Calculated properties

HSE06 with spin–orbit coupling predicts that holes in Ba2BiSbO6 in R-3 has a thermoelectric power (TEP) at 600 K with doping of 1e+18 per cubic centimetre of 695 μV K⁻¹, a thermoelectric power (TEP) at 600 K with doping of 1e+19 per cubic centimetre of 497 μV K⁻¹, a thermoelectric power (TEP) at 600 K with doping of 1e+20 per cubic centimetre of 300 μV K⁻¹ and a thermoelectric power (TEP) at 600 K with doping of 1e+21 per cubic centimetre of 110 μV K⁻¹.